Simulation summary

RbNaZnS₂ (C2/c), using the CsNaZnS₂ cell parameters by DSH → calculated band gap 4.32 eV
Ti₆AgSn₂ (P-62m) by MACE-MPA-0 (machine-learned potential) → elastic constant C11 113.5 GPa, elastic constant C12 125.7 GPa, elastic constant C13 88.97 GPa, elastic constant C33 109.8 GPa, elastic constant C44 52.43 GPa